{"compound": "ThOs2Ge2", "space_group": "I4/mmm", "system": "(105) surface", "method": "GGA-PBEsol", "work function [eV]": 4.0}
{"compound": "full-Heusler MgPd2Sb(111) surface", "method": "r2SCAN+rVV10", "work function [eV]": 4.8}